First-principles data

Formula & Symmetry & Case & Functional & Remark & Result & experiment \\
\hline
Pb$_{2}$V$_{3}$O$_{8}$ & C2/m & - & DFT (PBEsol) & - & energy of formation -2.04 eV/atom & - \\
RbAlPH & P6$_{3}$mc & - & DFT-LDA & - & theoretical smallest direct gap 2.440 eV & - \\
La$_{3}$Rh$_{2}$CdGa$_{2}$ & Amm2 & - & DFT-LDA & - & theoretical band gap 0.00 eV & - \\
trimagnesium diphosphide & C2/m & biaxially strained by -2.4% in the (001) plane & DD-PBE0 & - & theoretical smallest direct gap 2.453 eV & unstrained Mg3P2 (Ia-3): band gap 1.6 eV (approximate value) \\
Co$_{2}$AuCuSn$_{4}$ & P-3m1 & - & PET-OMat-S (machine-learned potential) & - & lowest optical phonon at the zone centre (negative if imaginary) 62.15 cm⁻¹ & - \\
UPSe & P4/nmm & uniaxial strain ε = +2.4% along [001] & rMS-RPBEl & - & density of states within about 0.2 eV of the Fermi level 1.778 states/eV per atom; spin polarisation near the Fermi level 84.14 %; largest spin moment on one atom 2.122 μB & unstrained UPSe (ZrSiS type, P4/nmm): ordered moment 1.4 μB (for U) \\
CrPt$_{4}$Zn & P4/mmm & - & PET-OMat-S (machine-learned potential) & not the ground state & lowest optical phonon at the zone centre (negative if imaginary) 59.09 cm⁻¹ & - \\
CsUAuSe$_{3}$ & Cmcm & - & TM & - & net moment 0.33 μB/atom & - \\
La$_{3}$RuSi & Pm-3m & - & r2SCAN meta-GGA & - & energy of formation -0.28 eV/atom & - \\
monoclinic ordered In₀.₁Ga₀.₁Al₀.₈As₀.₄P₀.₆ & Pm, monoclinic & (001) in-plane biaxial strain of +1.5% & GLLB-SC & - & hole mass (harmonic mean over directions) 0.316 m_e & - \\
YCoZn$_{4}$ & F-43m & - & r²SCAN+rVV10 & doubtful: the gap is so narrow that the bands may be inverted & mean electron mass 0.76 m_e & - \\
AgNa$_{2}$Cl$_{3}$ & P-3m1 & - & HSE06 hybrid DFT & - & elastic Debye temperature 220.4 K & - \\